NaCu3O2 [Ibam] / r2SCAN+U / formation energy -0.86 eV/atom
rhombohedral barium zirconium borate [R-3c] / r²SCAN / formation energy -3.18 eV/atom
L10 NiPt / r²SCAN / formation energy -0.13 eV/atom; vs measured: Pt0.5Ni0.5 (alloy, Fm-3m): formation enthalpy = -9.264 kJ/mol (298 K, solid solution, from solid Pt and Ni)
cubic SnH6S2Cl6 [P213] / r2SCAN+rVV10 / formation energy -0.68 eV/atom
monoclinic tungsten trioxide [P21/c] / r2SCAN+rVV10 / formation energy -2.34 eV/atom; vs measured: WO3 (monoclinic, P21/c): formation enthalpy = -842.7 kJ/mol (298 K)
tetragonal GdAgBi2 [P4/nmm] / r2SCAN+rVV10 / formation energy -0.54 eV/atom
orthorhombic vanadium sesquioxide [Ibca] / r2SCAN+U / formation energy -2.52 eV/atom; vs measured: V2O3 (R-3c): formation enthalpy = -299.4 kcal/mol (298 K)
Mn2Fe5Al [I4/mmm] / r²SCAN / formation energy -0.04 eV/atom
orthorhombic Lu3HfAs4 [Cmmm] / r²SCAN / formation energy -1.55 eV/atom
NbW [Cmmm] / r²SCAN / formation energy -0.04 eV/atom
tetragonal Sr2ZnGe2OS6 [P-421m] / r2SCAN+rVV10 / formation energy -1.46 eV/atom
hexagonal AuHg [P63/mmc] / r²SCAN / formation energy -0.03 eV/atom
orthorhombic Ba2ZnF6 [Cmce] / r²SCAN / formation energy -3.67 eV/atom
monoclinic Bi2MgSnO6 [P21/c] / r²SCAN / formation energy -1.77 eV/atom
Sc4C5 [Pbam] / r²SCAN / formation energy -0.55 eV/atom
tetragonal HfIrAl5 [P4/mmm] / r²SCAN / formation energy -0.63 eV/atom